Crystal	Space group	Case	Method	Remark	E$_{min}$ of Xe ions to transfer E$_{d}$ (any surviving defect) [eV]	Threshold electron energy for any lasting knock-on damage [keV]
SiC	P6$_{3}$mc	C primary knock-on atom (PKA), 4H phase, 192-atom simulation cell at 0 K, primary knock-on atom at one of the nonequivalent lattice sites with 4 silicon neighbours, launched roughly 3° from [10$\bar{1}$0] and 59° from head-on with a bonded atom, its line of flight missing the silicon atom 3.5 Å ahead by 0.7 Å	r²SCAN molecular dynamics	not checked against measurements; from the kinematics of one head-on collision with a free atom	101	149